crystal  symmetry  system  theory  intragranular κ_lat along the a axis (grain size 100 nm) [W/(m K)]  κ_L ∥ b (within one 100 nm grain) [W/(m K)]  κ_L ∥ c (within one 100 nm grain) [W/(m K)]
Sr4RhTaO8  Cmmm, orthorhombic  calculated at 300 K  DFT (r2SCAN)  2.7  2.1  2.7